Calculated properties

When tetragonal Re4Fe2PtPd3 [#99] is calculated with HSE06, the net moment is 0.5 μB/atom. When Nb2SSeTe2 [P3m1] (P3m1 order with 20% unlike pairs) is calculated with HSE06, the calculated band gap is 0.0 eV. We ran PBEsol on cubic La2Ni2O7 [#227] and found that its volume is 12 Å³/atom. We ran vdW-DF on tetragonal C4H12Cl2CoN20 [#104] (under 16 GPa pressure) and found that its hole mass (harmonic mean over directions) is 1.024 m_e and its largest spin moment on one atom is 0.831 μB. We ran r2SCAN on cubic NbRh2 [#227] and found that its energy of formation is -0.2 eV/atom. When orthorhombic NbMo3 [#71] is calculated with PBEsol, the volume is 16 Å³/atom. We ran HSE06+D3 on monoclinic C4O2S4 [#14] and found that its shortest distance from O to its first shell of neighbours is 1.210 Å and its longest distance from O to its first shell of neighbours is 1.210 Å. When rhombohedral InAl6P7 [#160] (uniaxially strained by +2% along [11-20]) is calculated with GFN1-xTB (tight binding), the volume is 22 Å³/atom.